Computed values

Crystal & Symmetry & Case & experimental value & Functional & Remark & Result \\
\hline
tetragonal MgCdSe$_{2}$(110) & No. 122 & 10.6 Å thick & - & PBE0@PBE & - & ionization potential 6.97 eV \\
β-GaS & P63/mmc & sheet, 3 layers & - & PBE+D3(BJ) & - & conduction-band effective mass 0.50 mₑ \\
rhombohedral WTi$_{3}$C$_{4}$ & No. 166 & neutral interstitial carbon (C$_\text{i}$), vs. pure elements, 32 atoms/cell & - & r2SCAN meta-GGA & - & defect formation enthalpy ΔH$_{f}$ 4.96 eV \\
orthorhombic YScInN$_{3}$ & No. 44 & substitutional titanium impurity at the yttrium site (TiY), 1 of 5 replaced & - & DFT (PBEsol) & - & ΔE$_{sub}$ 0.82 eV \\
GeTe & - & (11-20) film, about 10 Å thick, with Cd for the outermost Ge & - & DFT (PBEsol) & - & work function 4.63 eV \\
AuCu3-type ScPd$_{3}$ & - & neutral palladium vacancy (VPd), supercell size: 32 atoms, chemical potential limit: Pd-rich & - & PET-OMat-S (machine-learned potential) & - & defect formation enthalpy ΔH$_{f}$ 1.66 eV \\
hexagonal LaNiZn(10$\bar{1}$0) & No. 189 & 6.2 Å thick & - & r²SCAN+rVV10 & - & work function 2.74 eV \\
WMo & - & (001) slab, ~13 Å slab cut parallel to the {110} planes of the cubic parent structure & - & DFT (PBEsol) & - & unit-cell edge length a 3.138 Å; unit-cell parameter b 4.443 Å; mean NN distance 2.670 Å; vertical height h between the lowest and highest atoms 11.01 Å \\
trigonal TaNbN(11$\bar{2}$0) & No. 156 & 7.7 Å thick & - & DFT (PBEsol) & - & mean NN distance 2.082 Å; geometric slab thickness excluding atomic radii 6.179 Å; minimum atomic pair distance r$_{min}$ 2.004 Å \\
dolomite-type BaB$_{2}$TiO$_{6}$ & - & substitutional antimony impurity at the titanium site (SbTi), 1 of 4 replaced & - & PBE+U & - & cell spin magnetic moment 0.999 μB; maximum spin magnetic moment on a single atom 0.271 μB \\
monoclinic Ni$_{3}$Al$_{4}$(001) & No. 12 & 13.7 Å thick & - & DFT (PBE) & - & density of states within about 0.2 eV of the Fermi energy 0.544 states/eV per atom \\
tetragonal HfTiZr$_{2}$O$_{8}$ & No. 121 & neutral hafnium-on-zirconium antisite defect (HfZr), 48-site supercell & - & r2SCAN meta-GGA & - & average displacement of first-nearest-neighbor atoms away from the defect site -0.011 Å; maximum change in position of a host atom 0.011 Å \\
rhombohedral MgAl(10$\bar{1}$0) & No. 166 & 9.6 Å thick & - & DFT (PBE) & - & mean NN distance 2.868 Å; geometric slab thickness excluding atomic radii 8.408 Å; minimum atomic pair distance r$_{min}$ 2.764 Å \\
trigonal PtSSe & No. 156 & atomically thin sheet, 5 layers thick & - & rev-vdW-DF2 & doubtful & work function 4.61 eV \\
orthorhombic HfZrNb$_{2}$W$_{2}$ & No. 51 & - & - & MACE-MPA-0 (machine-learned potential) & - & atomic volume 19.3 Å³/atom \\
GeP & C2/m & - & formation enthalpy -21 kJ/mol (298.15 K) & PBE+D3 & doubtful: it includes the strain energy of another functional's geometry & heat of formation -0.03 eV per atom \\
AlN & - & substitutional germanium impurity at the aluminum site (GeAl), -1.5% biaxial strain in the (0001) plane, 1/18 doping & - & DFT (PBE) & - & cell spin magnetic moment 0.924 μB; maximum spin magnetic moment on a single atom 0.195 μB \\
orthorhombic BiSeBr & No. 62 & - & - & DFT (PBEsol) & - & atomic volume 29.5 Å³/atom \\
α-PbO2-type SnO$_{2}$ & No. 60 & substitutional antimony impurity at the tin site (SbSn), 1 of 8 replaced & - & r2SCAN meta-GGA & - & ΔE$_{sub}$ 1.85 eV \\
rhombohedral Li$_{3}$Ga$_{2}$(0001) & No. 166 & 13.8 Å thick & - & r2SCAN meta-GGA & - & γ$_{surf}$ 2.03 J/m² \\
trigonal InGaAlP$_{3}$(11$\bar{2}$0) & No. 156 & 4.0 Å thick & - & WC & doubtful: it includes the strain energy of another functional's geometry & γ$_{surf}$ 0.65 J/m² \\
monoclinic SnGe$_{2}$Te$_{3}$ & No. 8 & neutral germanium vacancy (VGe) (site 1 of 2), vs. pure elements, 24 atoms/cell & - & DFT (PBE) & - & defect formation enthalpy ΔH$_{f}$ 0.49 eV \\
Nb2CN & P3m1 & (11-20) surface, 9.9 Å film & - & PET-MAD-S 1.6 (machine-learned potential) & - & γ$_{surf}$ 1.77 J/m² \\
trigonal W$_{2}$MoS$_{4}$Se$_{2}$ & No. 156 & neutral selenium vacancy (VSe) (site 1 of 2), vs. pure elements, 36 atoms/cell & - & DFT-LDA & doubtful: it includes the strain energy of another functional's geometry & defect formation enthalpy ΔH$_{f}$ 2.88 eV \\
cubic MgLiSn(110) & No. 216 & 4.5 Å thick & - & AM05 & - & γ$_{surf}$ 0.50 J/m² \\
tetragonal In$_{5}$P$_{2}$As$_{2}$Sb(100) & No. 119 & 6.4 Å thick & - & DFT (PBE) & - & ionization potential 4.55 eV \\
cubic TiCo & No. 221 & - & - & r2SCAN meta-GGA & doubtful & density of states within about 0.2 eV of the Fermi energy 0.627 states/eV per atom; maximum spin magnetic moment on a single atom 1.275 μB \\
rhombohedral Ti$_{3}$N$_{2}$ & No. 167 & substitutional carbon impurity at the nitrogen site (CN), with 12.5% carbon & - & DFT (PBEsol) & - & density of states within about 0.4 eV of the Fermi energy 0.541 states/eV per atom \\
monoclinic Fe$_{2}$CoPt$_{2}$Mn$_{2}$Ni & No. 12 & - & - & MACE-MPA-0 (machine-learned potential) & - & bulk modulus K 173 GPa \\
Ge$_{4}$SeS$_{3}$ & - & atomically thin sheet & - & HSE06 hybrid DFT & - & ionization potential 5.14 eV \\
B20 FeSi(001) & - & 8.8 Å thick & - & HSE06 hybrid DFT & - & net magnetization 0.92 Bohr magnetons per atom \\
ZnSe & - & (10$\bar{1}$0) slab, about 10 Å thick, with tellurium in place of the outermost selenium & - & PBE0@PBE & - & electron affinity 3.21 eV \\